DFT results

RuIr<sub>5</sub>(100) surface (space group #65), 7.6 Å thin film
functional: r2SCAN+SOC
remark: doubtful: it includes the strain energy of another functional's geometry
surface energy: 3.22 J/m²

MgLa2Y (space group I-4m2), neutral O interstitial, 36-atom cell
functional: DFT-HSE06
near-Fermi-level density of states (DOS, window half-width ≈ 0.4 eV): 1.043 states/eV per atom

In<sub>3</sub>GaSe<sub>4</sub> (space group #187), point defect P<sub>Se</sub> (site 1 of 4), 1 of 24 replaced
functional: vdW-DF2
remark: doubtful: it includes the strain energy of another functional's geometry
substitution energy: 1.19 eV

Al<sub>5</sub>N<sub>3</sub>As<sub>2</sub> (space group #5)
functional: DFT (LDA)
m<sub>h</sub>* (harmonic average over directions): 1.182 m₀

GaBNP, neutral point defect Vac<sub>Ga</sub> in a sheet, simulation box of 32 atoms
functional: DFT-PBEsol
remark: doubtful: the result may have an error that comes from the set-up or the analysis
avg. 1NN radial relaxation around the defect (+ outward, − inward): 0.316 Å

rock-salt NaH, neutral point defect Vac<sub>Na</sub>, simulation box of 54 atoms
functional: mBJ
net spin magnetic moment per cell: 1 μB
largest on-site spin moment: 0.067 μB

AgCuIn<sub>2</sub>Se<sub>2</sub>Te<sub>2</sub> (space group #5)
functional: MACE-MPA-0 (machine-learned potential)
mean atomic volume: 30.1 Å³/atom

WC-type MoN (space group #187), point defect Zn<sub>Mo</sub>, 5.56% Zn doping
functional: DFT-PBEsol
near-Fermi-level density of states (DOS, window half-width ≈ 0.4 eV): 0.497 states/eV per atom

L12 Ni3Fe (space group Pm-3m), Zr substituting for Fe, 1 in 8
functional: DFT-PBEsol
substitution energy: -0.87 eV

CaZn2AlSi, (100) film, about 12 Å thick ({100} on the underlying tetragonal axes)
functional: DFT-r2SCAN
work function φ: 3.99 eV

Sc3In3Ga2N8 (space group C2/m), C substituting for N (site 5 of 5), 1 in 24
functional: PET-OMat-S (machine-learned potential)
substitution energy: 2.82 eV

Co2NiB (space group I-4), (100) surface, 8.4 Å film
functional: HISS
near-Fermi-level density of states (DOS, window half-width ≈ 0.2 eV): 0.166 states/eV per atom
degree of spin polarisation around E<sub>F</sub>: 30.94 %
largest on-site spin moment: 2.161 μB

Sn<sub>2</sub>TiO<sub>4</sub> (space group #135), point defect Si<sub>Ti</sub>, 1 of 4 replaced
functional: DFT-HSE06
substitution energy: 2.14 eV

Nb<sub>6</sub>Zn<sub>7</sub> (space group #166), point defect Ga<sub>Zn</sub> (6-fold site), 1 of 28 replaced
functional: DFT-HSE06
near-Fermi-level density of states (DOS, window half-width ≈ 0.4 eV): 0.413 states/eV per atom

MgBeSe<sub>2</sub>(010) surface (space group #8), 9.6 Å thin film
functional: HISS
calculated smallest valence-to-conduction band gap at the same k-point: 4.131 eV

VMo<sub>2</sub>TaS<sub>8</sub> (space group #156), neutral point defect Ta<sub>Mo</sub> (site 2 of 2), simulation box of 36 atoms
functional: HSE06+D3(BJ)
largest on-site spin moment: 1.106 μB

Co<sub>3</sub>AgCu (space group #6)
functional: DFT-PBEsol
unit-cell parameter a: 2.553 Å
b-axis lattice constant: 4.160 Å
lattice parameter c: 11.31 Å

α-PbO2-type MnF<sub>2</sub>
functional: DFT-PBEsol
largest on-site spin moment: 4.277 μB
measured: MnF2 (rutile, P42/mnm): ordered moment 5 μB (for Mn)

Mn5Si3-type Zr5Si3 (space group P63/mcm), Bi substituting for Zr (8-fold site), 5% Bi
functional: HISS
near-Fermi-level density of states (DOS, window half-width ≈ 0.4 eV): 0.381 states/eV per atom

B11 TiAu (space group #129), point defect Cd<sub>Au</sub>, 1 of 16 replaced
functional: r2SCAN+SOC
near-Fermi-level density of states (DOS, window half-width ≈ 0.4 eV): 0.527 states/eV per atom

CaPd<sub>12</sub> (space group #191), point defect Cd<sub>Pd</sub> (15-fold site), 2.78% Cd doping
functional: r2SCAN+SOC
near-Fermi-level density of states (DOS, window half-width ≈ 0.4 eV): 1.235 states/eV per atom

HfNbO4 (space group P-421m), neutral Nb vacancy, 24-atom cell, from the pure elements
functional: PET-OMat-S (machine-learned potential)
E<sub>form</sub>: 4.17 eV

CuCN<sub>2</sub>(100) surface (space group #63), 7.4 Å thin film
functional: DFT-r2SCAN
average nearest-neighbor distance: 1.435 Å
geometric slab thickness excluding atomic radii: 5.861 Å
shortest interatomic contact: 1.229 Å

Ru<sub>2</sub>Co(11-20) surface (space group #187), 6.6 Å thin film
functional: DFT-PBEsol
magnetization M: 0.52 Bohr magnetons per atom

MnFe<sub>2</sub>Co<sub>3</sub> (space group #65)
functional: SOGGA
remark: doubtful: it includes the strain energy of another functional's geometry
formation energy: 0.07 eV atom⁻¹

In<sub>3</sub>Ga<sub>4</sub>AlN<sub>8</sub> (space group #6), neutral point defect Al<sub>Ga</sub> (site 2 of 4), simulation box of 32 atoms
functional: DFT-r2SCAN
avg. 1NN radial relaxation around the defect (+ outward, − inward): -0.052 Å
maximum host-atom displacement: 0.057 Å

TiW<sub>4</sub> (space group #87)
functional: MACE-MPA-0 (machine-learned potential)
formation energy: -0.08 eV atom⁻¹

RbCuTe3 (space group C2/c), (001) surface, 3.8 Å film
functional: vdW-DF3-opt2
ionization potential: 4.99 eV

InNiBi (space group #216)
functional: PBEsol+DMFT
maximum long-time d-shell magnetic moment in the paramagnetic phase: 0.050 μB
largest instantaneous d-shell moment m<sub>inst</sub>: 0.950 μB
quasi-particle mass in units of the bare band mass: 1.185

BaCuO2 (space group P4/mmm)
functional: HSE12s
mean atomic volume: 14.9 Å³/atom

orthorhombic YNiO<sub>3</sub> perovskite(100) surface, 8.2 Å thin film
functional: r2SCAN+rVV10
near-Fermi-level density of states (DOS, window half-width ≈ 0.2 eV): 0.126 states/eV per atom
degree of spin polarisation around E<sub>F</sub>: 87.13 %
largest on-site spin moment: 0.958 μB

Au2Cu3AgIn8 (space group P1)
functional: DFT-r2SCAN
formation energy: -0.11 eV atom⁻¹